DFT results

MnP2O7 [P21/c] by r2SCAN+U → pressure coefficient of the band gap dE_g/dP 71.1 meV/GPa, calculated ∂E_g/∂(ln V) -5.90 eV, slope of ln(magnetic moment) vs. ln(volume) 0.27, bulk modulus B 83.0 GPa
barium zirconium nitride (Ba5Zr2N6) [C2/c] by r2SCAN+SOC → spin-orbit-induced spin splitting in the valence band 0.00 meV, α (VB spin splitting) 0.00 eV Å, spin splitting Δ_CB 0.00 meV, spin-splitting parameter α of the conduction band 0.00 eV Å
magnesium cobalt manganese oxide (MgCoMnO4) [P2/m] by r2SCAN+U shifted to the HSE06 gap → refractive index at 589 nm at 33° to the c axis 2.11, n (λ = 589 nm, E at 14° to a) 2.27, refractive index for 589 nm light polarised parallel to the b-axis 2.41
Rh-Ga-Al compound Rh3Ga2Al [P4/mmm] by r2SCAN → interband imaginary permittivity ε″ at 0.5 eV 18, interband imaginary permittivity ε″ at 0.75 eV 21, interband imaginary permittivity ε″ at 1 eV 21, interband imaginary permittivity ε″ at 1.25 eV 19, interband imaginary permittivity ε″ at 1.5 eV 17, interband imaginary permittivity ε″ at 2 eV 13
barium europium iridium oxide (Ba3EuIr2O9) [C2/c] by r2SCAN → 5p orbital population per Ba atom (occupied states) 5.9, band center ε_5p − E_F of occupied Ba states -12.26 eV, 5d orbital population per Eu atom (occupied states) 1.3, band center ε_5d − E_F of occupied Eu states -3.63 eV, 4f orbital population per Eu atom (occupied states) 6.3, band center ε_4f − E_F of occupied Eu states -1.01 eV
Pb2Mn(BO3)2 [C2/m] by r2SCAN+U → calculated direct band gap 2.28 eV, calculated E_gap with SO coupling 1.93 eV
La3N2Cl3 [Cmcm] by r2SCAN+rVV10 → mean La Bader volume 20.9 Å3, mean N Bader volume 15.8 Å3, mean Cl Bader volume 27.9 Å3
defect pyrochlore CsFe2F6 [Pnma] by r2SCAN+U → energy above the hull (EAH) 0.0 meV/atom, D_calc 4.24 g/cc